compound & functional & shortest bond from adsorbate C to surface Cu [Å] & shortest bond from adsorbate O to surface Cu [Å] & C-H bond length within the adsorbate [Å] & longest C-C bond length within the adsorbate [Å] & C-O bond length within the adsorbate [Å] & C-F bond length within the adsorbate [Å] \\
\hline
CHC(CF2)O/Cu(111) adsorption system & rev-vdW-DF2 & 2.00 & 2.02 & 1.10 & 1.43 & 1.35 & 1.32 \\